VN/Al$_{0.86}$B$_{0.14}$N/VN stack in short circuit ((0001)-oriented wurtzite film, V-terminated (111) electrodes), 8 cation planes thick, ordered alloy with zigzag chains of the rarer cation, rock-salt VN strained to fit the film, single domain, at the interface that the polarization points toward / r²SCAN+rVV10 (remark: not checked against measurements; an interface reacted; the film reconstructed here) / distance from the film's outermost cations to the electrode's first plane 2.46 Å / buckling of the electrode's first plane 0.18 Å / Bader charge of the nearer half of the electrode 1.13 e/nm² / mean Bader charge of the film's outermost N -2.36 e / greatest height of the film's N beyond its outermost cations 1.12 Å
wurtzite AlN(0001) capacitor with Ru(0001) electrodes under short-circuit boundary conditions, 8 cation planes thick, hcp Ru strained to fit the film, abrupt single-domain model, with 1/3 H added for each outermost cation at its top interface, polarized toward the top interface, at the interface that the polarization points away from / r²SCAN+rVV10 (remark: not checked against measurements) / distance from the film's outermost cations to the electrode's first plane 2.64 Å / buckling of the electrode's first plane 0.06 Å / Bader charge of the nearer half of the electrode 2.90 e/nm² / mean Bader charge of the film's outermost N -2.08 e / greatest height of the film's N beyond its outermost cations 0.63 Å
shorted capacitor of tetragonal (P42/nmc) HfO2 (100) between O-ended IrO2(100) electrodes, 8 cation planes thick, clamped to the polar phase's lattice, pseudocubic indices, fourfold axis in the plane along the polar phase's long axis, rutile IrO2 strained to fit the film, abrupt single-domain model, at the wider of its two interfaces / r²SCAN+rVV10 (remark: not checked against measurements; the electrode is strained by up to 5.1%; the film didn't stay uniform, so its phase and any polarization are only the starting ones; an electrode reconstructed; the film reconstructed here) / distance from the film's outermost cations to the electrode's first plane 1.66 Å / buckling of the electrode's first plane 0.39 Å / Bader charge of the nearer half of the electrode -1.29 e/nm² / mean Bader charge of the film's outermost O -1.13 e / greatest height of the film's O beyond its outermost cations 1.13 Å
TaN/Al$_{0.86}$B$_{0.14}$N/TaN stack in short circuit ((0001)-oriented wurtzite film, N-terminated (111) electrodes), 8 cation planes thick, ordered alloy with zigzag chains of the rarer cation, rock-salt TaN strained to fit the film, single domain, at the interface that the polarization points away from / r²SCAN+rVV10 (remark: not checked against measurements; an electrode reconstructed; an interface reacted) / distance from the film's outermost cations to the electrode's first plane 3.38 Å / buckling of the electrode's first plane 0.57 Å / Bader charge of the nearer half of the electrode 4.01 e/nm² / mean Bader charge of the film's outermost N -2.18 e / greatest height of the film's N beyond its outermost cations 0.89 Å
polar Pca2_1 HfO$_2$(001) slab between the (110) faces of two molybdenum electrodes shorted together, 8 cation planes thick, bcc Mo strained to fit the film, abrupt single-domain model, polarization counted from cubic fluorite, with 1/2 H added for each outermost cation at its top interface, polarized toward the top interface, at the interface that the polarization points away from / r²SCAN+rVV10 (remark: not checked against measurements) / distance from the film's outermost cations to the electrode's first plane 2.79 Å / buckling of the electrode's first plane 0.26 Å / Bader charge of the nearer half of the electrode 3.12 e/nm² / mean Bader charge of the film's outermost O -1.24 e / greatest height of the film's O beyond its outermost cations 1.49 Å
MFM capacitor at 0 V (ferroelectric: Pca21 ZrO$_2$ (111), both electrodes: Au (111)), 6 cation planes thick, fcc Au strained to fit the film, abrupt single-domain model, polarization counted from cubic fluorite, at the interface that the polarization points toward / r²SCAN+rVV10 (remark: not checked against measurements; the electrode is strained by up to 6.8%; an electrode reconstructed) / distance from the film's outermost cations to the electrode's first plane 3.22 Å / buckling of the electrode's first plane 1.10 Å / Bader charge of the nearer half of the electrode -1.20 e/nm² / mean Bader charge of the film's outermost O -1.30 e / greatest height of the film's O beyond its outermost cations 0.83 Å
a shorted capacitor of wurtzite Al0.75Y0.25N (0001) between N-ended HfN(111) electrodes, 8 cation planes thick, ordered alloy with zigzag chains of the rarer cation, rock-salt HfN strained to fit the film, abrupt single-domain model, at the interface that the polarization points toward / r²SCAN+rVV10 (remark: not checked against measurements; an electrode reconstructed) / distance from the film's outermost cations to the electrode's first plane 2.01 Å / buckling of the electrode's first plane 0.21 Å / Bader charge of the nearer half of the electrode -4.98 e/nm² / mean Bader charge of the film's outermost N -2.27 e / greatest height of the film's N beyond its outermost cations -0.39 Å
shorted PbZr$_{0.5}$Ti$_{0.5}$O$_3$-based FeCAP (P4mm phase, (001) orientation) with Pd(001) electrodes, 16 cation planes thick, ending in (Zr,Ti)O2 below and PbO above, ordered alloy, fcc Pd strained to fit the film, single domain, polarized away from the top interface, at the interface that the polarization points toward / r²SCAN+rVV10 (remark: not checked against measurements; an interface reacted) / distance from the film's outermost cations to the electrode's first plane 2.02 Å / buckling of the electrode's first plane 0.00 Å / Bader charge of the nearer half of the electrode -1.84 e/nm² / mean Bader charge of the film's outermost O -1.23 e / greatest height of the film's O beyond its outermost cations -0.36 Å
a shorted capacitor of wurtzite Al0.67Sc0.33N (0001) between Mo(110) electrodes, 8 cation planes thick, ordered alloy with zigzag chains of the rarer cation, bcc Mo strained to fit the film, single domain, with Si in place of all the outermost cations at its top interface, polarized away from the top interface, at the interface that the polarization points away from / r²SCAN+rVV10 (remark: not checked against measurements; an interface reacted; the film reconstructed here) / distance from the film's outermost cations to the electrode's first plane 2.55 Å / buckling of the electrode's first plane 0.25 Å / Bader charge of the nearer half of the electrode 3.01 e/nm² / mean Bader charge of the film's outermost N -2.18 e / greatest height of the film's N beyond its outermost cations 0.49 Å
Pca2_1 Hf$_{0.5}$Zr$_{0.5}$O$_2$(001) ferroelectric capacitor with Si-terminated CoSi$_2$(001) electrodes under short-circuit boundary conditions, 8 cation planes thick, ordered alloy, fluorite-type CoSi2 strained to fit the film, abrupt single-domain model, polarization counted from cubic fluorite, with 1/2 N added for each outermost cation at its top interface, polarized away from the top interface, at the interface that the polarization points away from / r²SCAN+rVV10 (remark: not checked against measurements; the electrode is strained by up to 5.1%) / distance from the film's outermost cations to the electrode's first plane 2.98 Å / buckling of the electrode's first plane 0.23 Å / Bader charge of the nearer half of the electrode 12.19 e/nm² / mean Bader charge of the film's outermost N -2.17 e / mean Bader charge of the film's outermost O -1.48 e / greatest height of the film's N beyond its outermost cations 2.12 Å
short-circuited metal-ferroelectric-metal capacitor with (001)-oriented Pca21 Hf$_{0.5}$Zr$_{0.5}$O$_2$ and RuAl(110) electrodes, 8 cation planes thick, ordered alloy, CsCl-type RuAl strained to fit the film, abrupt single-domain model, polarization counted from cubic fluorite, with 1/2 O added and 1/2 H added for each outermost cation at its top interface, polarized away from the top interface, at the interface that the polarization points toward / r²SCAN+rVV10 (remark: not checked against measurements; the film reconstructed here) / distance from the film's outermost cations to the electrode's first plane 2.42 Å / buckling of the electrode's first plane 0.50 Å / Bader charge of the nearer half of the electrode 0.37 e/nm² / mean Bader charge of the film's outermost O -1.38 e / greatest height of the film's O beyond its outermost cations 0.89 Å
a shorted capacitor of polar (Pca21) Hf0.5Zr0.5O2 (001) between N-ended ZrN(111) electrodes, 8 cation planes thick, ordered alloy, rock-salt ZrN strained to fit the film, abrupt single-domain model, polarization counted from cubic fluorite, at the interface that the polarization points away from / r²SCAN+rVV10 (remark: not checked against measurements; the electrode is strained by up to 6.7%; an electrode reconstructed; the film reconstructed here) / distance from the film's outermost cations to the electrode's first plane 3.67 Å / buckling of the electrode's first plane 2.16 Å / Bader charge of the nearer half of the electrode 3.28 e/nm² / mean Bader charge of the film's outermost O -1.36 e / greatest height of the film's O beyond its outermost cations 1.34 Å